First-principles data

HISS gives a near-interface C dangling bond with three Si back-bonds at SiO2 on both polar faces of 4H-SiC, in model 3 (0.8 Å into the 4H-SiC from interface 2, the C face, (000-1), of 4H-SiC against SiO2, total charge +1, reaction: C-H + H in a bond of the channel → bare C + H2) (remark: one path at one site in one model; the bonds that change differ from those named; the same calculation in HSE06 missed its lab check) an initial-state total energy relative to the neutral dangling bond plus H2 in the gas phase plus a hole at the 4H-SiC valence-band top of -2.18 eV, a transition-state total energy relative to the neutral dangling bond plus H2 in the gas phase plus a hole at the 4H-SiC valence-band top of 0.40 eV and a final state energy measured from neutral dangling bond, gas H2 and a valence-edge hole in 4H-SiC of 0.22 eV.